Q: What does r²SCAN+U give for CoAlO3 in R3c (temperature: 300)?
A: The c-axis lattice thermal conductivity at 300 K from the Boltzmann transport equation with r2SCAN+U is 68.25 W/m·K.

Task: estimate the the Boltzmann equation for a metal (r²SCAN, scaled by Ziman's formula, with PBEsol's spin-orbit correction) result for Pt3TeZn2 in I4/mmm (spin-orbit: if heavy).
Answer: phonon contribution to the resistivity at 77 K from Ziman's formula with the r2SCAN functional and any spin-orbit coupling (SOC) correction 15.55 μΩ·cm

Q: What does r²SCAN give for L12-ordered CoPd3?
A: The volumetric mass density is 11.01 g/cc, the energy relative to competing phases is 30 meV atom⁻¹ and the cohesive energy of the solid is 4.23 eV atom⁻¹.

Task: estimate the r²SCAN result for Al2AuRbTe4 in C2/c.
Answer: magnetic moment per atom 0.00 μB/atom

Task: estimate the r²SCAN result for B2CHf2 in R-3m.
Answer: G 222 GPa and Young's modulus (Y) 512 GPa

Task: estimate the r²SCAN+rVV10 result for Bi2F4O in R-3m.
Answer: G 24 GPa and Young's modulus (Y) 66 GPa

Task: estimate the r²SCAN result for Au2BaSnTe4 in P-42_1c.
Answer: heat of formation -0.63 eV atom⁻¹

Task: estimate the AMSET (r²SCAN's bands fitted to HSE06's, with spin-orbit coupling) result for zinc-blende GaP in F-43m (temperature: 300, bands: hse06, carriers: holes, doping: 19).
Answer: Seebeck coefficient calculated with AMSET at 300 K and a hole concentration of 10¹⁹ cm⁻³ 309 μV/K, peak thermoelectric power factor (PF) for holes calculated with AMSET at 300 K 41.9 μW/(cm K²), AMSET best-axis power factor S²σ at optimal hole doping at 300 K 41.9 μW/(cm K²), p-type power factor anisotropy at 300 K (AMSET, best-axis peak over worst-axis value at the same doping) 1.0 and figure of merit zT at 300 K and optimal hole doping, using an assumed value of κ_l 0.60

Task: estimate the r²SCAN+U result for Nb7O9Ti2 in P4/mmm.
Answer: volumetric mass density 6.71 g/cc, energy relative to competing phases 48 meV atom⁻¹ and density of states at the Fermi level 0.28 per eV per atom

Q: What does anisotropic Eliashberg theory in r²SCAN give for CN2NbTi2 in R3m?
A: The Tc within anisotropic Migdal-Eliashberg theory at the r2SCAN level is 3.1 K.

Task: estimate the r²SCAN result for HgIr4Li5Sc4Sn5Ta in I-4.
Answer: G 65 GPa and Young's modulus (Y) 165 GPa

Q: What does r²SCAN give for VN in R3m (remark: the magnetic order is undecided)?
A: The maximum local magnetic moment is 1.11 Bohr magnetons, the saturation magnetisation μ_0M_s is 0.00 T and the modulus of the electron spin polarization P(E_F) is 0.00 %.

Task: estimate the r²SCAN result for Lu8Na6O18 in P2_1/c.
Answer: volume per atom 13.0 Å3/atom

Task: estimate the r²SCAN result for VGe in Pnma.
Answer: volumetric mass density 6.90 g/cc, energy relative to competing phases 154 meV atom⁻¹, cohesive energy of the solid 4.44 eV atom⁻¹ and density of states at the Fermi level 0.17 per eV per atom

Task: estimate the r²SCAN result for Ga2GeTe in I-42d.
Answer: heat of formation -0.24 eV atom⁻¹

Task: estimate the r²SCAN result for F6GeHg in P-1.
Answer: volume per atom 12.1 Å3/atom

Q: What does r²SCAN give for As2Ca3Li2Mg3NaSbTe3 in P3m1?
A: The bulk elastic modulus is 40 GPa.

Q: What does r²SCAN give for Cd2O5Sr3 in R-3m?
A: The volumetric mass density is 6.17 g/cc, the energy relative to competing phases is 23 meV atom⁻¹ and the cohesive energy of the solid is 4.43 eV atom⁻¹.

Q: What does HSE give for Cu2O4PtZn in Cmmm (temperature: 300)?
A: The four-phonon scattering fraction for heat-carrying phonons at 300 K (BTE, HSE06) is 20.4 % and the cutoff MFP giving half of the total lattice thermal conductivity at 300 K by the BTE with the HSE06 hybrid functional is 52.0 nm.

Task: estimate the r²SCAN+rVV10 result for LiMoO6V in R3.
Answer: G 35 GPa and Young's modulus (Y) 93 GPa

Q: What does r²SCAN give for L12 AlCu3 in Pm-3m?
A: The G is 49 GPa and the Young's modulus (Y) is 132 GPa.
When AlCu3 (bcc, Im-3m) is measured, the Young's modulus is 81.4 GPa (polycrystal, 873 K).

Task: estimate the r²SCAN result for IrRhW2 in Pmm2.
Answer: heat of formation -0.23 eV atom⁻¹

Q: What does r²SCAN+rVV10 give for Ag2CsMn6Te8Tl in Pmc2_1?
A: The maximum local magnetic moment is 4.29 Bohr magnetons, the saturation magnetisation μ_0M_s is 0.00 T and the magnetic energy difference ΔE = E_other − E_FM (lowest-energy other order) is -243 meV per magnetic atom.

Q: What does HSE give for Ag3BiO3 in R3c?
A: The calculated E_g^dir is 2.78 eV.

Task: estimate the r²SCAN result for distrontium cerium oxide in Pbca.
Answer: volumetric mass density 5.23 g/cc, energy relative to competing phases 57 meV atom⁻¹ and cohesive energy of the solid 5.98 eV atom⁻¹

Q: What does GGA-PBEsol give for LiDy2Rh in Fm-3m?
A: The volume per atom is 20.2 Å3/atom.

Task: estimate the r²SCAN result for MnNiAl4 in P1 (no spin).
Answer: calculated band gap 0.00 eV

Q: What does r²SCAN give for Hg3V2O6 in C2/m?
A: The volumetric mass density is 6.63 g/cc, the energy relative to competing phases is 43 meV atom⁻¹ and the cohesive energy of the solid is 4.19 eV atom⁻¹.

Q: What does HSE give for Ca2MgS3 in P-3m1?
A: The calculated band gap is 3.56 eV.

Q: What does r²SCAN give for the Hf3O20Ti7 (201) surface in P2_1/c?
A: The surface formation energy is 1.09 J/m².

Q: What does r²SCAN give for the B2MoNiTa (112) surface in Imm2 (no spin)?
A: The surface formation energy is 3.24 J/m².

Q: What does HSE give for SrCdSn2O6 in R-3?
A: The magnetic moment per atom is 0.00 μB/atom.